{"compound": "fcc Ir(110) with a single F adatom per supercell", "system": "in-plane cell area 125 Å²", "method": "DFT (r2SCAN)", "remark": "not checked against measurements", "fraction of reflected electrons with conserved in-plane wavevector": 0.88, "interband reflection probability of electrons": 0.28}
{"compound": "zinc-blende gallium monoarsenide", "space_group": "F-43m", "system": "As–H defect pair (As(Ga)–H(i)), q = +1", "method": "DFT (r2SCAN)", "remark": "such values missed their lab check; one k-point can split like atoms by about 0.3 eV", "As 3d initial-state CLS (binding-energy scale, perfect-crystal reference) of one atom at a distance of 0.8 Å from the defect centre [eV]": 0.19, "As 3d initial-state CLS (binding-energy scale, perfect-crystal reference) of one atom at a distance of 2.3 Å from the defect centre [eV]": 1.42, "ΔEB(As 3d) relative to the perfect crystal (initial state, mean of 3 atoms 4.0 Å from the defect centre) [eV]": 0.74, "ΔEB(As 3d) relative to the perfect crystal (initial state, mean of 3 atoms 4.2 Å from the defect centre) [eV]": 0.12}
{"compound": "α-cristobalite SiO2(101) with single silanols (one OH per surface Si) at 4.9 per nm²", "system": "reaction O-H* + Ir(MeCp)(chd) → O-Ir(chd)* + MeCpH (first ligand exchange; chd = 1,3-cyclohexadiene), cell cross-section 1.63 nm² parallel to the surface", "method": "RPBE//r²SCAN+rVV10", "remark": "r2SCAN+rVV10 missed its lab check on barriers", "Ea from the adsorbed state [eV]": 1.42, "TS energy vs. separated reactants [eV]": 1.72, "Eb,rev referenced to the adsorbed products [eV]": 0.37, "energetic span δE, max(Ej − Ei) with state j after state i, desorption included [eV]": 1.72}
{"compound": "reaction TiCp(NH)* → TiCpN* + H* on N/Ti-terminated TiN(100)", "method": "optB88-vdW//rev-vdW-DF2", "remark": "the same calculation in rev-vdW-DF2 missed its lab check; the barrier may be too low, as DFT didn't follow the whole path", "reaction barrier measured from the adsorbed reactant [eV]": 1.07}
{"compound": "Mg–Zn pair (neutral atoms, isolated)", "system": "lowest electronic state found, unrestricted calculation", "method": "scalar-relativistic Hartree-Fock", "remark": "unlike r2SCAN's", "2M_S at R = 0.8 Å": 4, "2M_S at R = 1.8 Å": 2, "2M_S at R = 2 Å": 2}
{"compound": "tantalum(IV) carbide", "space_group": "Fm-3m", "system": "O interstitial (O(i)), in equilibrium with H2O and H2 at 1 bar each, compound phases excluded", "method": "RPBE on rescaled r²SCAN geometries", "remark": "not checked against measurements", "log10 of the oxygen solubility (atoms per host atom) at 100 °C": -65.5, "log10 of the oxygen solubility (atoms per host atom) at 400 °C": -37.2, "log10 of the oxygen solubility (atoms per host atom) at 800 °C": -23.9}
{"compound": "CH2C* dissociation into CH2* and C* on the Ni/Si-terminated NiSi(111) surface", "method": "optB88-vdW//rev-vdW-DF2", "remark": "not checked against measurements; the surface itself rearranges", "ΔE_rxn (species adsorbed separately) [eV]": 0.37}
{"compound": "Si(OH)3–NHBH2 + H2O (aqueous Si–N cleavage, SiBN cluster model)", "system": "model with 3 extra explicit waters, reacting associatively in pure water", "method": "DLPNO-CCSD(T)/CBS//B3LYP-D4 plus ωB97M-V/SMD solvation", "remark": "this method missed its lab check; in ωB97M-V/SMD it lies below a neighboring minimum, so is no barrier from that side", "ΔG‡(TS1) relative to separated reactants (Si–O formation + 2 H transfers, 25 °C) [kJ mol⁻¹]": 103.3}